First-principles data

Formula; Space group; Case; Method; Remark; Result
Nb4SiBi2; I4/mcm; (101) surface, 11.1 Å film; HSE06; -; computed bandgap 0.00 eV
RbSrSb; P4/nmm; -; PET-OMAD-S (machine-learned potential); -; "elastic tensor component C44 4.23 GPa; VRH Poisson's ratio 0.315; longitudinal wave velocity of the polycrystalline aggregate 2.599 km/s; aggregate shear-wave velocity V_S 1.351 km/s; θ_D from elastic constants 127.3 K"
FeRh4AuGa2; P4/mmm; V_Au^{×}, vs. pure elements, 32 atoms/cell; r2SCAN; doubtful: it relaxed to a cell whose proportions differ from the given one's by over 8%; formation energy 0.62 eV
FeSc2Ge2; Immm; -; r2SCAN; -; "cell length a 3.914 Å; b-axis length 5.483 Å; c-axis length 8.177 Å; ρ_calc 5.508 g/cm3; average nearest-neighbor distance 2.577 Å; mean separation ⟨d⟩ between germanium and its 10 closest neighbors 2.750 Å"